Simulation summary

amorphous Ga-Zn oxide (Ga:Zn = 5:1), Ga atom (neighbours O at 1.88, 1.91, 1.95, 1.96 and 1.98 Å; nearest metal Ga at 2.71 Å), defect-free, quenched sample 3 by HSE06 ΔSCF on r²SCAN geometries (remark: not checked against measurements; a learned potential made the glass) -> Ga 2p binding energy relative to the average for gallium in the defect-free film -0.20 eV